Within r2SCAN+SOC, a sodium atom occupying a lanthanum lattice site in T′-phase La2CuO4 (substituted fraction x = 1/10) (remark: doubtful: it includes the strain energy of another functional's geometry) is found to have an energy of substitution of 9.12 eV.
Sc4ZrTaCo6 (I4/mmm, #139) was studied in PBEsol+DMFT, where its maximum long-time d-shell magnetic moment in the paramagnetic phase equals 0.411 μB, its maximum equal-time d-shell moment equals 1.473 μB and its quasiparticle mass enhancement equals 1.662.
Au5Ag2Zn5 (C2/m) was studied in OFR2, where its N(E) within ~0.4 eV of EF equals 0.287 states/eV per atom.
a (10-10)-oriented La2Sc surface (R32, #155) (t_film = 5.3 Å) was studied in r2SCAN+SOC, where its work function φ equals 3.03 eV.
Within HISS+SOC, the (110) surface of TaNb2W3 (P4/mmm) (4.5 Å film) is found to have a computed electronic band gap of 0.00 eV.
Within PBEsol, a zinc atom occupying an indium lattice site in Ba5Pt2In (Fmmm, #69) (substituted fraction x = 1/4) is found to have an energy of substitution of 0.83 eV.
An indium atom occupying a thallium lattice site in Tl2Hg3Se4 (C2/c, #15) (substituted fraction x = 1/8) was studied in r2SCAN+D3(BJ)+SOC (remark: doubtful: it includes the strain energy of another functional's geometry), where its energy of substitution equals 0.14 eV.
The neutral selenium vacancy (site 5 of 6) in PdZrMoSe6 (Cm, #8) (supercell of 27 atoms) was studied in LDA, where its N(E) within ~0.4 eV of EF equals 0.359 states/eV per atom.
Within HSE06, a (101)-oriented Sc2Cu2Bi surface (P4/mbm, #127) (t_film = 6.7 Å) (remark: doubtful: it includes the strain energy of another functional's geometry) is found to have a surface energy σ of 1.23 J/m^2.
Within PET-MAD-S 1.6 (machine-learned potential), La3Ag2Zn (P4/mmm) is found to have a ΔHf of -0.28 eV atom⁻¹.
Within HSE06, a phosphorus atom occupying a carbon lattice site in alpha-Ti3AlC2 (substituted fraction x = 1/16) is found to have a N(E) within ~0.4 eV of EF of 0.239 states/eV per atom.
A neutral bismuth-on-yttrium antisite defect (site 1 of 2) in Y8Sn5Bi (I-4, #82) (supercell of 28 atoms) was studied in r2SCAN, where its avg. 1NN radial relaxation around the defect (+ outward, − inward) equals 0.022 Å and its maximum host-atom displacement equals 0.416 Å.
Within HSE06, the neutral lanthanum vacancy in LaYBC2 (I4mm, #107) (supercell of 25 atoms) is found to have a N(E) within ~0.4 eV of EF of 0.187 states/eV per atom.
Within HSE06, a (010)-oriented Ga2SSeTe surface (Cc, #9) (t_film = 13.7 Å) is found to have an ionization potential of 5.99 eV.
NbP2 (C2/m, #12) was studied in PBEsol, where its ΔHf equals -0.81 eV atom⁻¹.
Within rVV10, a chromium atom occupying a copper lattice site in CuSiO3 (Pmma, #51) (substituted fraction x = 1/6) (remark: not the ground state) is found to have a net spin magnetisation per cell of 7 μB and a largest local magnetic moment (spin contribution) of 2.460 μB.
A neutral Pd-on-Sc antisite (next to 12 Cu and 4 Sc) in Sc3PdCu8 (P3m1) (36-atom cell, from the pure elements) was studied in PET-MAD-S 1.6 (machine-learned potential), where its defect formation energy equals -0.52 eV.
Ti3VC2N2 (P4/mmm) was studied in r2SCAN, where its N(E) within ~0.4 eV of EF equals 0.430 states/eV per atom.
Within MACE-MPA-0 (machine-learned potential), a (0001)-oriented NiSnSb surface (R-3m, #166) (t_film = 21.1 Å) is found to have a surface energy σ of 0.35 J/m^2.
a (100)-oriented Ir8Ni3 surface (C2/m, #12) (t_film = 8.1 Å) was studied in MS0, where its N(E) within ~0.2 eV of EF equals 1.357 states/eV per atom.
Fe2Si8As3P5 (P1, #1) was studied in PBEsol, where its computed electronic band gap equals 0.91 eV.
Y2ZnAl (Amm2, #38) was studied in PBEsol, where its N(E) within ~0.4 eV of EF equals 1.012 states/eV per atom.
Within r2SCAN+D3(BJ)-ATM, Ta2NbMo13 (P4/mmm, #123) (remark: doubtful) is found to have a N(E) within ~0.4 eV of EF of 0.441 states/eV per atom.
Within r2SCAN, Sr5V4O15 (P-3m1, #164) (remark: doubtful) is found to have a directional harmonic mean hole mass ⟨1/mh*⟩⁻¹ of 1.756 m_0.
Within SevenNet-l3i5 (machine-learned potential), RbKMgSnTe4 (I222, #23) is found to have a ΔHf of -0.77 eV atom⁻¹.
ZrRh6Ge4 (P-6m2, #187) was studied in PBEsol+DMFT, where its maximum long-time d-shell magnetic moment in the paramagnetic phase equals 0.045 μB and its maximum equal-time d-shell moment equals 1.191 μB.
Within vdW-DF-cx, a two-dimensional crystal of Pb5S2I6 (C2/m, #12) (3-layer slab) is found to have a directional harmonic mean hole mass ⟨1/mh*⟩⁻¹ of 1.152 m_0.
A neutral germanium-on-silicon antisite defect in La2Ni2GeSi (P4mm, #99) (24-atom host supercell, chemical potentials taken from the elemental phases) was studied in r2SCAN, where its defect formation energy equals 0.00 eV.
a (010)-oriented Ca5MgS6 surface (C2/m, #12) (t_film = 5.9 Å) was studied in r2SCAN, where its E_vac − E_CBM equals 2.13 eV.
Within LDA, the (001) surface of TiCoGa2 (Cmcm) (12.3 Å film) is found to have a work function φ of 4.57 eV.
Within PBEsol, a (110) slab of OsAl (~11 Å thick, outermost Os replaced by Fe) is found to have a net spin moment of 0.46 Bohr magnetons per atom.
a (100)-oriented Mg2CdZn2Te5 surface (I-4m2, #119) (t_film = 6.7 Å) was studied in HSE06, where its ionization potential equals 5.79 eV.